An O atom (bonded to 2 Ga and 2 Zn; 3.62 Å from the defect) at interstitial H (charge +1; as a hydroxyl; nearest metals Ga at 2.4 Å, Ga at 2.6 Å, Zn at 2.7 Å, Zn at 2.9 Å and In at 3.2 Å) in low-density a-InGaZnO4 model with ρ = 4.75 g·cm⁻³ was studied in r2SCAN (remark: not checked against measurements; a learned potential made the glass; without the cell's charged background, about 0.2 eV higher per unit of positive charge; with the core hole its sign may differ), where its O 1s BE shift (initial state only) vs. mean O BE of the defect-free film equals 1.02 eV and its initial-state oxygen 1s core-electron binding energy minus that of the same atom without the defect equals 0.27 eV. An O atom (bonded to 1 In, 1 Ga and 2 Zn; 2.74 Å from the defect) at interstitial H (charge -1; as H on metal; nearest metals Zn at 1.6 Å, Ga at 1.8 Å, In at 3.0 Å, In at 3.2 Å and Zn at 3.3 Å) in amorphous InGaZnO_x (In/Ga/Zn molar ratio 2/1/1) was studied in r2SCAN (remark: not checked against measurements; a learned potential made the glass; usually not the lowest form at this charge; without the cell's charged background, about 0.2 eV higher per unit of positive charge; with the core hole its sign may differ), where its O 1s BE shift (initial state only) vs. mean O BE of the defect-free film equals -0.28 eV and its initial-state oxygen 1s core-electron binding energy minus that of the same atom without the defect equals -0.08 eV.